Ag5Al [P4/mmm], +0.75% strain applied along the [100] axis | hybrid DFT (HSE06) | volume 17.3 Å³ per atom